First-principles data

## InAl$_{2}$BAs$_{4}$ [R3m], neutral B$_\text{As}$ defect (next to 3 Al and 1 In), periodic cell with 32 atoms
r2SCAN results
computed gap between filled and empty levels: 0.000 eV

## Y$_{2}$ZrPd$_{9}$ [P4/mmm], Pt$_\text{Pd}$ defect (site 4 of 4), substituted fraction x = 1/18
v2-sregTM results
density of states within about 0.4 eV of the Fermi level: 0.421 states/eV per atom

## Sc6Ru5Sn [Immm], (001) surface, 6.8 Å film
r2SCAN results
work function: 4.06 eV

## NaBaIrH$_{6}$ [F$\bar{4}$3m], neutral v$_\text{Ba}$ defect, periodic cell with 72 atoms
HSE06 results
net spin moment of the cell: 2 μB